[SOGGA11] Fe4Ga2Ni in C2/m: mean density of states in a window of roughly ±0.4 eV centred on EF = 0.618 states/eV per atom, spin polarization near the Fermi level = 11.27 %, maximum atom-resolved spin moment = 2.111 μ_B
[rev-vdW-DF2] Ba2CuO3 in Immm, Hf-on-Cu substitution, on 1 of 5 sublattice sites: mean density of states in a window of roughly ±0.4 eV centred on EF = 0.105 states/eV per atom
[DFT-LDA] Ga5Mn in I4/mcm: mean density of states in a window of roughly ±0.4 eV centred on EF = 0.650 states/eV per atom, spin polarization near the Fermi level = -26.22 %, maximum atom-resolved spin moment = 1.681 μ_B
[TPSS] LaRh6SbSi3 in P-6m2: mean density of states in a window of roughly ±0.4 eV centred on EF = 0.415 states/eV per atom
[DFT-LDA] TiMoCN in P-3m1, neutral Ti vacancy (next to 6 N), 32-atom cell: mean density of states in a window of roughly ±0.4 eV centred on EF = 0.416 states/eV per atom
[GGA-PBEsol] Lu5Si3 in P6_3/mcm, neutral missing Lu atom (8-fold site), 32-atom simulation cell: mean density of states in a window of roughly ±0.4 eV centred on EF = 0.535 states/eV per atom
[SCAN] BPTa2 in P6_3/mmc, neutral P self-interstitial, 32-atom simulation cell: mean density of states in a window of roughly ±0.4 eV centred on EF = 0.277 states/eV per atom
[HSEsol] ScIr6Si4 in P-6m2, neutral Ir vacancy (11-fold site), 33-atom cell: mean density of states in a window of roughly ±0.4 eV centred on EF = 0.232 states/eV per atom
[TM] La4GaSn3 in Pmm2: mean density of states in a window of roughly ±0.4 eV centred on EF = 0.830 states/eV per atom
[r²SCAN+D3(BJ)] Ca3Mg7In4 in P-1, Ba substituting for Ca (18-fold site), 1 in 6: mean density of states in a window of roughly ±0.4 eV centred on EF = 0.449 states/eV per atom
[DFT-LDA] Ba2BrClCuO2 in Fmm2: mean density of states in a window of roughly ±0.4 eV centred on EF = 0.219 states/eV per atom
[GGA-PBEsol] CoGaSe8V3 in R3m, neutral antisite Ga on the Se sublattice (next to 1 Co, 1 Ga and 2 V), 26-atom simulation cell: mean density of states in a window of roughly ±0.4 eV centred on EF = 0.567 states/eV per atom, spin polarization near the Fermi level = -12.86 %, total magnetization of the cell = 5.502 μ_B, maximum atom-resolved spin moment = 0.928 μ_B